crystal, space group, functional, minimum eigenvalue of the electron-phonon resistivity tensor ρ_e-ph at 300 K [uOhm cm], ratio of the resistivity along the least conductive direction to that along the most conductive, ρ_ph(77 K) from Ziman's resistivity formula [uOhm cm], phonon-limited temperature coefficient of resistivity α (300 K) [% per K], Drude transport lifetime τ_tr at T = 300 K [fs], ħω_p (PBEsol) [eV]
Li₃Pd₄Pb, #123, PBEsol, 5.52, 1.73, 1.47, 0.36, 19.1, 5.77
SrThAu₂Ge₂, #164, PBEsol, 55.71, 2.46, 14.23, 0.346, 23.0, 1.75